CsCl-type YMg | vdW-DF2 | incompressibility: 40 GPa [experiment: bulk modulus = 42 GPa (Voigt average from measured stiffnesses)]
Li2MoO4 (space group R-3) | revPBE | lattice constant a: 14.743 Å | lattice parameter c: 9.834 Å [experiment: a = 14.24 Å]